Simulation summary

According to r²SCAN+rVV10, a surface Ge atom (bonded to 3 Ge, and to Co of the adsorbate; 0.5 Å below the adsorbate-free surface's top heavy atom) beside intact adsorbed dicobalt hexacarbonyl tert-butylacetylene on clean (100) surface of germanium with p(2×2) ordering of buckled dimers (adsorbed at a surface density of 0.78 × 10¹⁴ per cm²) (remark: partly dissociated, with a bond stretched by over 18%) has a shortest bond length Ge-Ge of 2.45 Å, a longest bond length Ge-Ge of 2.47 Å and a bond length Ge-Co (to the adsorbate) of 2.47 Å.